First-principles data

Fe1 Sc1 W1 (space group Imma)
functional: MGGAC
net moment: 0.3 μB/atom

AgNiRhCl6 (space group P-31m), on the lattice of KNiRhCl6
functional: PBEsol+DMFT
largest lasting moment of a d shell in the paramagnet: 1.877 μB
largest instantaneous moment of a d shell: 1.910 μB

H7 N1 S1 Si2 (space group Cc), +0.75% biaxial strain in the (001) plane
functional: r2SCAN+rVV10
volume: 12 Å³/atom

Cs2NaYbCl6 (space group Fm-3m), +1.2% biaxial strain in the (001) plane
functional: PET-OMat-S (machine-learned potential)
volume: 32 Å³/atom